Computed values

Formula & Theory & Remark & Phononic thermal conductivity kph at room temperature [W/m·K] \\
\hline
amorphous Fe51B26Co12P11 & r²SCAN & a learned potential made the glass; this method failed its lab check & 0.79 \\
Fe55Co22B13Mo10 glass & r²SCAN & a learned potential made the glass; this method failed its lab check & 0.88 \\
Fe74B15Hf11 glass & r²SCAN & a learned potential made the glass; this method failed its lab check & 0.69 \\
Ni80Al14P6 glass & r²SCAN & a learned potential made the glass; some cells are partly ordered; this method failed its lab check & 0.88 \\
Co44P25Fe16Ta15 glass & r²SCAN & a learned potential made the glass; this method failed its lab check & 0.63 \\
Fe80B14Si6 glass & r²SCAN & a learned potential made the glass; this method failed its lab check & 0.92 \\
Fe73B16Cr6Si5 glass & r²SCAN & a learned potential made the glass; this method failed its lab check & 0.89 \\
amorphous Fe76Si13B9Nb2 & r²SCAN & a learned potential made the glass; this method failed its lab check & 0.93 \\
Ni80P20 glass & r²SCAN & a learned potential made the glass; this method failed its lab check & 0.86 \\
Co65Nb20Fe15 glass & r²SCAN & a learned potential made the glass; some cells are partly ordered; this method failed its lab check & 0.86 \\
Fe61B34W5 glass & r²SCAN & a learned potential made the glass; this method failed its lab check & 0.74 \\
Fe50Co36B14 glass & r²SCAN & a learned potential made the glass; this method failed its lab check & 0.94 \\
Co80Nb20 glass & r²SCAN & a learned potential made the glass; this method failed its lab check & 0.87 \\